Simulation summary

Fe2B7 in Pbam was studied in r²SCAN, where its compression modulus equals 267 GPa. Within HSE06, Al4 Ge1 O8 in C2/m is found to have a clamped-ion dielectric permittivity ε(∞) of 2.97, a frequency of the softest optical mode at the Brillouin-zone center of 174 cm⁻¹ and a highest phonon frequency at Γ with the non-analytical term correction of 952 cm⁻¹.